Computed values

When an extra La atom in amorphous Y2O3 (charge +3, mean over cells) is calculated with r2SCAN meta-GGA (remark: a learned potential made the glass), the Bader charge of lanthanum (La) at the saddle point of the diffusion hop is 2.05 e, the total magnetisation at the diffusion saddle point is 0.0 μ_B, the d_min(La–X), X = any atom, migration saddle point is 2.19 angstrom and the strain energy of the glass at the transition state of migration is 6.08 eV.